Computed values

Formula, Space group, System, Theory, Remark, ¹³⁹La isotropic hyperfine coupling constant [MHz], Lanthanum-139 axial hyperfine parameter b (with A∥ = a + 2b) [MHz]
hexagonal La2O3, P-3m1, "substitutional Co on the La site, charge -1, spin 3/2, about C3v symmetry, nucleus: La with 7 O at 2.33 to 2.81 Å, 3.3 Å from the atom with the most spin, mean of 3 alike", DD-PBE0 on HSE06 geometries, hardly checked against measurements for such a metal; the isotropic part lacks core polarization, 0.09, 0.27